DFT results

Calculations on a Si atom (bonded to H and 3 N) of intact adsorbed SiH(NMe2)3 on clean (101) face of TiO₂ in the anatase structure (coverage 0.86 per nm²) with r2SCAN+rVV10 (remark: at best metastable, as a reacted form is lower) yield a d(Si–H) of 1.49 Å, a length of the shortest silicon–nitrogen bond of 1.70 Å, a longest Si–N bond length of 1.81 Å and a height relative to the topmost heavy atom of the surface before adsorption of 2.5 Å.
Calculations on a Si atom (in C4H13N2Si; bonded to H and 2 N, and to O of the surface) of reacted SiH(NMe2)3 (split into C4H13N2Si (on Hf and O) and C2H6N (on Hf)) on clean monoclinic HfO₂(001) surface (coverage 0.95 per nm²) with r2SCAN+rVV10 (remark: the surface is metastable, as it has a lower form; other products may be lower) yield a d(Si–H) of 1.48 Å, a length of the shortest silicon–nitrogen bond of 1.71 Å, a longest Si–N bond length of 1.82 Å, a Si–O bond length to the surface of 1.61 Å and a height relative to the topmost heavy atom of the surface before adsorption of 1.6 Å.